Calculated properties

rev-vdW-DF2 gives the band of the Mo-N stretch of N bonded to Mo and Si (mixed with the twist of NH2 bonded to two Si; Si-N stretch of N bonded to Mo and Si; one mode per cell) at the reacting site before the step N-MoF5* + NH3 → N-MoF4(NH2)* + HF (earlier: MoF6 binds at N-H and loses F as HF; one surface proton had also moved) on β-Si3N4(0001) with 6.0 NH2/nm² and 6.0 NH/nm² (computational cell 1.5 nm² in area) a mean bond distance of the stretching bonds of 1.783 Å.

rev-vdW-DF2 predicts that the band of the O-H stretch of OH bonded to Hf and Si (one mode per cell) at the reacting site after the step Hf-O-H* + SiH3(NiPr2) → Hf-O-SiH3* + HNiPr2 (earlier: HfCl4 binds at O-H and loses Cl as HCl, then H2O replaces the grafted group's Cl with OH, releasing HCl (three times)) on α-cristobalite SiO2(101) surface with 4.9 single silanol groups per nm² (computational cell 1.6 nm² in area) (remark: the product may have lower forms) has a mean bond distance of the stretching bonds of 0.979 Å.

r2SCAN+rVV10 predicts that the band of the symmetric Ge-H stretch of GeH2 bonded to Ge and Si (one mode per cell) at the reacting site after the step Ge2H6(g) → Ge2H5* + H* (at neighbouring atoms of two dimers in one row (bare Si and bare Si)) on clean (2 × 1) Si(001) surface (computational cell 2.4 nm² in area) (remark: the product may have lower forms) has a mean bond distance of the stretching bonds of 1.529 Å and a k_∥ (Cartesian, interatomic, along the bond) of 15.9 eV/Å².

GGA-PBEsol predicts that the band of the Ge-O stretch of OH bonded to Ge (one mode per cell) at the reacting site after the step O-H* + Hf(NMe2)4 → O-Hf(NMe2)3* + HNMe2 on germanium (100)-(2×1) surface with one OH group and one hydrogen atom per dimer and the groups lined up on one side of the row (computational cell 1.3 nm² in area) (remark: the product may have lower forms) has a mean bond distance of the stretching bonds of 1.785 Å.

GGA-PBEsol predicts that the band of the symmetric N-H stretch of weakly hydrogen-bonded NH2 bonded to Al (4 modes per cell) at the reacting site after the step N-H* + MoO2Cl2 → N-MoO2Cl* + HCl on (NH2 + H)/AlN(10-10) at full coverage (one NH2 atop each surface Al, one H atop each surface N) (computational cell 0.9 nm² in area) (remark: the product may have lower forms) has a mean bond distance of the stretching bonds of 1.029 Å.

rev-vdW-DF2 gives the band of the O-H stretch of OH bonded to two Al (the higher in wavenumber of 2 such; 3 modes per cell) at the reacting site before the step O-H* + MoCl5 → O-MoCl4* + HCl on hydroxylated α-Al2O3(0001) with a bridging OH density of 15.3 nm⁻² (computational cell 1.4 nm² in area) a mean bond distance of the stretching bonds of 0.968 Å.

GGA-PBEsol predicts that the band of the Si-H stretch of SiH bonded to two Ge and Si (one mode per cell) at the reacting site after the step SiH4(g) → SiH3* + H* (at the two atoms of one dimer (bare Si and bare Si)) on clean Si0.5Ge0.5(001)-2×1 (computational cell 2.5 nm² in area) (remark: the product may have lower forms) has a mean bond distance of the stretching bonds of 1.508 Å.